DFT-LDA gives cubic Kr (Fm3̄m, No. 225) ((111)-plane biaxial strain: +3%) a hole mass (harmonic mean over directions) of 2.672 m_e. r2SCAN+rVV10 gives triclinic C₁₈H₄F₄N₄S₄ (P1̄, No. 2) a hole mass (harmonic mean over directions) of 2.411 m_e. DFT-LDA gives LiAuSe (Cmcm) (remark: doubtful: it relaxed to a cell whose proportions differ from the given one's by over 8%) a hole mass (harmonic mean over directions) of 0.388 m_e. r²SCAN gives triclinic Ag₂CdGa₂S₈Zn₃ (P1, No. 1) (under uniaxial strain of -1.5% in the [010] direction) a hole mass (harmonic mean over directions) of 0.556 m_e, an energy relative to the unstrained cell of 1.078 meV/atom and a uniaxial stress, positive in tension of -1.008 GPa. MS2 predicts that monoclinic Pb₃SnTe₄ (C2/m, No. 12) ((001)-plane biaxial strain: +1%, cell clamped out of plane) (remark: doubtful) has a hole mass (harmonic mean over directions) of 0.099 m_e. SCAN predicts that tetragonal Ag₂NbO₄Tl (I4̄2m, No. 121) (remark: doubtful: it relaxed to a cell whose proportions differ from the given one's by over 8%) has a hole mass (harmonic mean over directions) of 1.500 m_e. TASK predicts that tetragonal Li₂MgSiTe₄ (I4̄2m, No. 121) has a hole mass (harmonic mean over directions) of 1.060 m_e. DFT-LDA gives monoclinic C₆H₄BClF₃NO₂ (C2/c, No. 15) a hole mass (harmonic mean over directions) of 6.893 m_e. HSE predicts that rhombohedral O₉Sc₄Sr₃ (R3, No. 146) (remark: doubtful) has a hole mass (harmonic mean over directions) of 3.664 m_e. r²SCAN predicts that monoclinic O₆SnY₂Zn (C2/m, No. 12) (lattice fixed to that of Y₂ZnPtO₆) (remark: doubtful) has a hole mass (harmonic mean over directions) of 0.954 m_e. r²SCAN gives monoclinic As₃Ca₆P (Cm, No. 8) a hole mass (harmonic mean over directions) of 0.440 m_e. v2-sregTM gives rhombohedral LiRhSe₂ (R3̄m, No. 166) a hole mass (harmonic mean over directions) of 2.097 m_e. rev-vdW-DF2 gives rhombohedral Bi₂Se₆Sr₃ (R3̄m, No. 166) (under uniaxial strain of +2.4% in the [11̄00] direction) a hole mass (harmonic mean over directions) of 0.570 m_e, an energy relative to the unstrained cell of 2.976 meV/atom and a uniaxial stress, positive in tension of 1.370 GPa. HLE16 predicts that Ag2SbInTe4 (C2) (remark: doubtful) has a hole mass (harmonic mean over directions) of 1.112 m_e. HSE predicts that rhombohedral Cu₃K₂P₂Rb (R3̄m, No. 166) (under uniaxial strain of +2.25% in the [112̄0] direction) (remark: doubtful) has a hole mass (harmonic mean over directions) of 0.871 m_e. GGA-PBEsol predicts that CsRb3Zn2Sn2 (Pm) (remark: doubtful) has a hole mass (harmonic mean over directions) of 1.337 m_e.